HSE06 gives a Be substitutional on Al paired with a Zn substitutional on Al in aluminum nitride (AlN) (charge +1, spin 3/2, about Cs symmetry, nucleus: Al with 4 N at 1.87 to 1.92 Å, 3.79 Å from the atom with the most spin, mean of 2 alike) (remark: a lower, rearranged state exists; a state with opposed spins is lower; the ground state is unsure; the isotropic part lacks core polarization) an isotropic ²⁷Al hyperfine coupling a of -8.47 MHz and an axial ²⁷Al hyperfine coupling b (A∥ = a + 2b) of 0.35 MHz.